DFT results

Within ωB97X-D3(BJ), the transition state of the gas-phase ligand exchange MoHCp(CO)3 + Al(CH3)3 → Mo(CH3)Cp(CO)3 + AlH(CH3)2 (singlet path) is found to have a Mo-H distance (breaking bond) of 2.49 Å, a Mo-H Mayer bond order (breaking bond) of 0.22, a Al-C distance (breaking bond) of 2.13 Å, a Al-C Mayer bond order (breaking bond) of 0.54, a Mo-C distance (forming bond) of 2.80 Å and a Mo-C Mayer bond order (forming bond) of 0.44.
Within ωB97X-D3(BJ), the transition state of the gas-phase reaction MoH2Cp2 + HOSiH2OSiH2OH → MoH(OSiH2OSiH2OH)Cp2 + H2 (singlet path; path: direct proton transfer from the second OH; second reactant: a molecular model of a pair of neighbouring silanols; surface modeled: silica) is found to have a Mo-H distance (breaking bond) of 2.32 Å, a Mo-H Mayer bond order (breaking bond) of 0.20, a H-O distance (shorter breaking bond) of 0.99 Å, a H-O Mayer bond order (shorter breaking bond) of 0.86, a H-O distance (longer breaking bond) of 1.76 Å and a H-O Mayer bond order (longer breaking bond) of 0.04.